formula & symmetry & theory & reflectance at 450 nm [%] & reflectance at 550 nm [%] & reflectance at 633 nm [%] & reflectance at 650 nm [%] \\
\hline
BaZn2Ge2 & P4/nmm & r2SCAN meta-GGA & 55 & 51 & 46 & 45 \\